Simulation summary

DFT-HSE06 predicts that a substitutional Cu impurity at the Si site (Cu<sub>Si</sub>) in CsCl-type iron monosilicide (1 out of 16) (remark: doubtful: it includes the strain energy of another functional's geometry) has a substitutional energy of 1.4 eV. DFT-PBEsol gives a substitutional Sn impurity at the Al site (Sn<sub>Al</sub>) in Co<sub>3</sub>Al<sub>2</sub>Si in P4/mmm, No. 123 (1 out of 8) a DOS within ~0.4 eV of E<sub>F</sub> of 0.561 states/eV per atom, a spin polarization near E<sub>F</sub> of 2.15 %, a total magnetization of the cell of 1.403 μB and a maximum spin magnetic moment on a single atom of 0.243 μB. MGGAC gives a neutral N self-interstitial (N<sub>i</sub>) in Zr<sub>4</sub>BN<sub>2</sub> in P2<sub>1</sub>/m, No. 11 (cell size N<sub>atoms</sub> = 28) a DOS within ~0.4 eV of E<sub>F</sub> of 0.344 states/eV per atom. DFT-r2SCAN gives Mg<sub>4</sub>AsSe<sub>2</sub>I in I-4, No. 82 (remark: doubtful) a hole conductivity effective mass (directional harmonic mean) of 1.056 m_e. DFT-HSE06 gives the (100) surface of InSnBi in I4mm, No. 107 (slab thickness = 5.4 Å) (remark: doubtful: it includes the strain energy of another functional's geometry) a specific surface energy of 0.3 J/m2. DFT-HSE06 gives La3Pt2AuIn3 in P-62m a theoretical energy band gap of 0.0 eV. vdW-DF-cx gives Ca<sub>2</sub>MgNi<sub>2</sub> in Immm, No. 71 (remark: doubtful: it includes the strain energy of another functional's geometry) a heat of formation of -0.1 eV per atom. DFT-HSE06 predicts that a (10-10) film of Nb2IrAl3 (about 9 Å thick (on the ordered crystal's own axes), with Cu for the outermost Al) has a theoretical energy band gap of 0.0 eV. DFT-r2SCAN gives the (010) surface of PbCd<sub>2</sub>Se<sub>3</sub> in C2/c, No. 15 (slab thickness = 18.5 Å) a specific surface energy of 0.4 J/m2. HISS gives the (11-20) surface of YbPt<sub>2</sub>B in P6<sub>2</sub>22, No. 180 (slab thickness = 3.6 Å) (remark: doubtful: it includes the strain energy of another functional's geometry) a specific surface energy of 1.4 J/m2. BLYP gives a substitutional W impurity at the Ti site (W<sub>Ti</sub>) in HfZr<sub>2</sub>TiN<sub>4</sub> in P-6m2, No. 187 (1 out of 4) a DOS within ~0.4 eV of E<sub>F</sub> of 0.334 states/eV per atom. r²SCAN+SOC predicts that a substitutional Zn impurity at the Mo site (Zn<sub>Mo</sub>) in β-molybdenum diboride (1 out of 8) has a substitutional energy of 2.8 eV.